[r2SCAN+rVV10 with HSE06 band edges] Si3N4 (10-10) [P31c]/MgTiO3 (01-12) [R-3] stack: VBO (Si3N4 relative to MgTiO3) = 2.04 eV, CBO (Si3N4 relative to MgTiO3) = 2.91 eV
[r2SCAN+rVV10 with HSE06 band edges] Lu2Ti2O7 (110) [Fd-3m]/BaTiO3 (110) [P4mm] stack: VBO (Lu2Ti2O7 relative to BaTiO3) = -0.508 eV, CBO (Lu2Ti2O7 relative to BaTiO3) = 0.479 eV
[r2SCAN+rVV10] film of NdCd (110) [Pm-3m] on CaCd2As2 (0001) [P-3m1]: shortest nearest-neighbour distance across the interface = 2.78 Å, dipole-induced potential shift at the interface = -0.384 eV
[r2SCAN+rVV10] film of Au (111) [Fm-3m] on Y6WO12 (10-11) [R-3] (remark: this method failed a lab check: work of separation): work of separation = 0.924 J/m^2